| compound | symmetry | system | method | remark | result |
|---|---|---|---|---|---|
| MgO | Fm-3m | N on O's site next to a vacancy of Mg, charge -1, spin 1, about C2v symmetry, nucleus: Mg with 5 O at 2.01 to 2.09 Å and 1 N at 2.24 Å, 2.24 Å from the atom with the most spin | DD-PBE0 on HSE06 geometries | - | ²⁵Mg NQCC 4.98 MHz; net unpaired spin inside the atomic Voronoi polyhedron 0.031 electrons |
| 4H-SiC | P6_3mc, No. 186 | iron dopant on a silicon site, on the hexagonal site of Si, net spin 5 μB at charge -1 and 4 μB at charge -2 | r²SCAN | one charge would lose its carrier to a band; this method missed its lab check | trap level Et − Ev (1-/2-) 2.63 eV; trap depth Ec − Et (1-/2-) -0.02 eV |
| Fd-3m diamond doped to a level of 5.5×10²¹/cm³ by replacing 3.12% of its C with Al | - | periodic array of neutral dopants, at the undoped r2SCAN lattice, no spin-orbit coupling | TASK on r2SCAN geometries | not checked against measurements | shift caused by doping in the lowest of the levels split from the top of the valence band -1.670 eV; spectral weight of the lowest sublevel of the split valence band edge 24 %; shift caused by doping in the second lowest of the levels split from the top of the valence band 0.832 eV; spectral weight in the next-to-lowest level arising from valence band edge splitting 70 % |
| ZrO2 in non-crystalline form | - | reaction Zr-O + CH3OH → Zr-OCH3 + H-O of one molecule with one Zr-O bond, at one 2.05 Å bond picked as typical, with the attacked Zr bonded to 6 O, and the leaving O to 3 Zr at angles of 99° and 125° to the bond | r2SCAN on r2SCAN+rVV10 geometries | the same calculation in r2SCAN+rVV10 missed its lab check on reaction energies; a learned potential made the glass; other bonds change too; the search is unsure in glasses with a metal; the molecule splits at another bond first | energy change on reaction, starting from the free gas and the gas-free glass (negative when favoured) 2.86 eV |